Task: estimate the vdW-DF3-opt2 result for BaSr2MgSi2O8 (space group P-3m1).
Answer: wavenumber of the lowest-lying optical phonon at the Brillouin zone centre (negative if imaginary) 63.91 cm-1

Q: What does HSE06 hybrid DFT give for cubic Laves phase NbCo2 (+2% biaxial strain in the (001) plane)?
A: The theoretical electronic band gap is 0.00 eV.
When unstrained NbCo2 (MgCu2 type, Fd-3m) is measured, the band gap is 0 eV (a metal, no gap).

Task: estimate the HSE06 hybrid DFT result for LaGe (space group Pnma, #62).
Answer: DOS near E_F (about ±0.2 eV) 0.642 states/eV per atom

Q: What does MACE-MPA-0 (machine-learned potential) give for BaSrPt2Ga2 (space group P-3m1, #164)?
A: The V/N is 26.2 Å^3/atom.

Task: estimate the r2SCAN meta-GGA result for anatase HfO2 (-2% uniaxial strain along [001]).
Answer: wavenumber of the lowest-lying optical phonon at the Brillouin zone centre (negative if imaginary) 120.3 cm-1, orientation-averaged phonon thermal conductivity at 300 K 20.02 W m⁻¹ K⁻¹, κ_lat ⊥ c at 300 K 24.55 W m⁻¹ K⁻¹, κ_L,c(300 K) 10.96 W m⁻¹ K⁻¹ and lattice thermal conductivity (κ_xx + κ_yy + κ_zz)/3 at 300 K with one isotope per element 20.12 W m⁻¹ K⁻¹
In experiments on unstrained HfO2 (monoclinic, P21/c), the thermal conductivity is 1.67 W/(m K) (311 K). In experiments on unstrained HfO2 (phase not stated), the thermal conductivity is 1.7 W/(m K) (typical insulator ceramic) and the thermal conductivity is 1.14 W/(m K) (298 to 698 K).

Q: What does r2SCAN meta-GGA give for CaCdAl8O14 (space group C2, #5)?
A: The crystal density is 3.336 g cm⁻³, the mean nearest-neighbor separation is 1.793 Å, the lattice parameter a is 12.72 Å, the cell length b is 8.871 Å, the unit-cell parameter c is 5.428 Å and the cell angle beta (conventional cell) is 105.8 deg.

Q: What does rev-vdW-DF2 give for InGaSSe (space group Cm, #8)?
A: The V/N is 23.7 Å^3/atom.

Task: estimate the HSE06 hybrid DFT result for CaLaGa4 (space group Imm2).
Answer: V/N 22.4 Å^3/atom